HSE06 at r2SCAN's lattice run on zinc-blende aluminium arsenide (No. 216), O_{As}-v_{Al} associate, charge 0, C3v symmetry, local vibrational mode: the 2nd highest of 5 (remark: the ground state's spin is unsure; may lie within the host's longitudinal optical band) finished: harmonic frequency calculated in the 64-atom host supercell with one k-point = 418 1/cm
ωB97M-V//ωB97X-D3(BJ) run on the gas-phase abstraction Ru(Me-amd)2(CO)2 + CH3 → Ru(CH3NC(CH2)NCH3)(Me-amd)(CO)2 + CH4, Me-amd: N,N'-dimethylacetamidinate (remark: this method missed its lab check on activation energies) finished: doublet TS enthalpy relative to isolated reactants (T = 298 K) = 42.5 kJ/mol
HSE06 on r2SCAN+rVV10 geometries run on polar Pca2₁ HfO₂ with cation-site fractions of 6.25% Al and 6.25% Ta, (001) film, in-plane biaxial strain 0%, a single quasi-random Hf₂₈Al₂Ta₂O₆₄ configuration, best (lowest) unconstrained path found for reversing P in 32 f.u. (remark: not checked against measurements) finished: ferroelectric switching energy barrier = 38.5 meV per formula unit
B3LYP-D4/C-PCM run on third transition state in the aqueous cleavage of the Ga-O bond of [Ga(OH)3-OSi(OH)3]⁻ (a cluster model of a silicate of Ga) by HF2⁻, 3 further explicit waters, etchant at 1 mol/L, a path on which the metal first binds the new group; at this point: Ga-O breaks (remark: continuum solvation is poor at so high a charge) finished: imaginary-mode frequency νi (magnitude) = 82 1/cm
r2SCAN+rVV10 run on (100)-cut slab of B1-ZnO (Fm-3m) with 8 cationic layers and vacuum on both sides, 2×2 lateral supercell (A = 36 Å²), top and bottom surfaces each carrying 2 H₂O (remark: not checked against measurements) finished: avg. bond length (cation layer no. 1 from the surface, top/bottom avg.) = 2.067 angstrom, avg. bond length (cation layer no. 2 from the surface, top/bottom avg.) = 2.134 angstrom, avg. bond length (cation layer no. 3 from the surface, top/bottom avg.) = 2.128 angstrom, avg. bond length (cation layer no. 4 from the surface, top/bottom avg.) = 2.129 angstrom
DFT (r2SCAN) run on MgZnO2 (Pmc21) with Ge on 3.12% of the Zn sites (6.6×10²⁰ cm⁻³), ordered alloy, periodic array of neutral dopants, at the undoped r2SCAN lattice, site symmetry m, no spin-orbit coupling (remark: not checked against measurements; another form is close in energy, and other methods may prefer it) finished: folding-corrected conduction band slope dE/dk relative to the undoped band's, at the energy one electron per dopant would fill up to = 0.94, unfolded conduction-band spectral weight at the Fermi level expected for one electron per dopant = 87 %, fraction of conduction-band weight on germanium at the level one electron per dopant would fill to = 2.2 %, percentage contribution of the replaced atom to the undoped conduction band, at the level it would fill to if each dopant gave one electron = 1.0 %
DD-PBE0 on HSE06 geometries run on wurtzite aluminium nitride, Zn_{Al}-Zr_{Al} associate, charge -1, spin 1/2, about Cs symmetry, nucleus: Zr with 5 N at 1.99 to 2.70 Å, part of the defect and with the most spin (remark: hardly checked against measurements for such a metal; much of the isotropic part may be the PAW potential's error; the isotropic part is numerically unsure by about 3 MHz; the orbital term is left out, and may be large; the isotropic part lacks core polarization) finished: isotropic hyperfine parameter a for zirconium-91 = 111 MHz
r2SCAN+rVV10//rev-vdW-DF2 run on the reaction Ir(EtCp)(cod)* → Ir(cod)* + (EtCp)* on Ir(211) precovered with 7.7 NH per nm², 1.82 nm² cell, cod: 1,5-cyclooctadiene (remark: the same calculation in rev-vdW-DF2 missed its lab check on clean surfaces' barriers; the saddle has no imaginary mode on a rigid slab; the clean surface was searched harder than the layer; DFT didn't follow the whole path; it binds differently on the clean surface) finished: transition-state energy relative to that on the clean surface, both referenced to the gas phase = 4.42 eV
one-shot HSE06 on r2SCAN+rVV10 orbitals and geometries run on free-standing (-111) slab of monoclinic (P21/c) ZrO₂ with 6 cation layers, with 2 H2O taken up on each face, doped with 2 N for O and 1 O vacancy per 44 Å² cell, dopants in the second cation layer (remark: not checked against measurements; sensitive to the arrangement of H; the k-mesh can miss a band edge) finished: ionisation energy I for the face near the dopant sites = 7.07 eV, ionization potential on the side away from the dopants = 6.84 eV, surface electron affinity on the side of the slab closer to the dopants = 2.71 eV, electron affinity of the far surface = 2.48 eV, computed band gap (counting any surface states) = 4.4 eV
hybrid DFT (HSE06) run on alpha-quartz silicon(IV) oxide, S_{O}-Hᵢ associate, total spin moment of 1 μB in the 0 charge state and 0 μB in the -1 charge state, with a metastable structure in the 0 charge state (remark: one charge is never the lowest (negative U)) finished: (0/-1) charge transition level above the VBM = 4.05 eV, (0/-1) charge transition level below the CBM = 3.77 eV
transition-state theory on PBEsol run on single W adatom on W(110) with a 3:1 W:Ag mixed surface layer (remark: not checked against measurements; the added element's arrangement is assumed; the prefactor is assumed, and may be tenfold off) finished: surface exchange rate per path for the adatom at 25 °C = 6.5e-21 s⁻¹, surface exchange rate per path for the adatom at 100 °C = 3.5e-14 s⁻¹, surface exchange rate per path for the adatom at 250 °C = 1.7e-06 s⁻¹, surface exchange rate per path for the adatom at 400 °C = 0.035 s⁻¹
r2SCAN+rVV10 run on free-standing (-111) slab of monoclinic (P21/c) Hf₀.₅Zr₀.₅O₂ with 6 cation layers, Hf and Zr in alternate planes, bare, doped with 1 Ti for Hf per 44 Å² cell, dopants in the outermost cation layer (remark: not checked against measurements) finished: mean Δ bond vector, doped vs undoped, in cation layer 1 from the dopant-side face = 0.15 angstrom, mean Δ bond vector, doped vs undoped, in cation layer 2 from the dopant-side face = 0.03 angstrom, mean Δ bond vector, doped vs undoped, in cation layer 3 from the dopant-side face = 0.01 angstrom, mean Δ bond vector, doped vs undoped, in cation layer 4 from the dopant-side face = 0.00 angstrom, mean Δ bond vector, doped vs undoped, in cation layer 5 from the dopant-side face = 0.00 angstrom, mean Δ bond vector, doped vs undoped, in cation layer 6 from the dopant-side face = 0.00 angstrom